First-principles data

In5AlP4As2 (space group P3m1, #156) by DFT (LDA) (remark: doubtful: the gap is so narrow that the bands may be crossed or inverted) => computed direct band gap 0.136 eV
HfZrTi2Nb4Ge4 (space group Amm2, #38) by DFT-r2SCAN => unit-cell parameter a 5.389 Å, unit-cell edge length b 5.400 Å, unit-cell edge length c 14.62 Å, crystal density 8.024 g/cm3, average nearest-neighbour interatomic distance 2.700 Å, minimum first-shell distance around Ge 2.686 Å
tialite (Al2TiO5) by DFT-r2SCAN => polycrystalline transverse sound velocity 5.308 km s⁻¹, elastic Debye temperature θD 813.2 K
Ru2CuAl6 (space group C2/c), -1.5% uniaxial strain along [010], other dimensions held by DFT-r2SCAN => density of states N(E) averaged over approximately EF ± 0.4 eV 0.443 states/eV per atom, strain energy 1.862 meV per atom, uniaxial stress (tension positive) -2.344 GPa